Calculated properties

crystal & system & method & remark & reaction energy of filling the O vacancy (negative if favourable) (from ½F2, charge 0 when empty and +1 when filled, Fermi level at the conduction band minimum) [eV] & reaction energy of filling the O vacancy (negative if favourable) (from ½F2, charge +2 when empty and +1 when filled, Fermi level at the conduction band minimum) [eV] \\
\hline
F_O defect in amorphous InGaZnO4 & at an O site originally bonded to Ga at 1.93 Å, Zn at 1.95 Å, Ga at 1.97 Å & HISS & a learned potential made the glass; not checked against measurements; one site in one model & -5.21 & -4.58 \\